Computed values

polar o-phase (Pca21) Hf<sub>0.5</sub>Zr<sub>0.5</sub>O<sub>2</sub> (001) film with 3 layers of metal ions and vacuum on both sides, polarization along c, alternating Hf and Zr planes, 1×2 supercell, 1 O²⁻ moved from the negative to the positive surface per 53 Å² cell by r2SCAN+rVV10 (remark: not checked against measurements; it may have no barrier to the lower form; only metastable; the k-mesh can miss a band edge) -> ionization potential E<sub>vac</sub> − E<sub>VBM</sub> at the positively polarized surface 7.88 eV, IP (P⁻ surface) 7.12 eV, electron affinity of the positive polar surface 4.54 eV, electron affinity (EA) on the face with negative polarisation charge 3.78 eV, theoretical E<sub>gap</sub> (counting any surface states) 3.3 eV